First-principles data

niobium diboride (NbB2) (P6/mmm, #191), V_Nb–Cl complex, Cl next to 10 B and 2 Nb by RPBE on rescaled r²SCAN geometries (remark: not checked against measurements; the real crystal is probably full of vacancies, unlike this ideal one; the small cell strains the interstitial, raising its energy) -> binding energy of interstitial Cl to the vacancy (positive if they attract, without zero-point energy) 4.99 eV, binding energy of interstitial Cl to the vacancy (positive if they attract, with zero-point energy from r2SCAN) 5.02 eV